| Crystal | Theory | Remark | Log10 of the backward rate constant in s⁻¹ (300 °C, per site at unit coverages) |
|---|---|---|---|
| reaction ScCp3* + H* → ScCp2* + CpH* on Sc/Si-terminated ScSi(010) (axes c < a < b) | harmonic transition-state theory on rev-vdW-DF2 | this method missed its lab check on barriers; the barrier may be far too high, as the path may not begin at the reactant's lowest pose; only an estimate, as no saddle converged | 5.4 |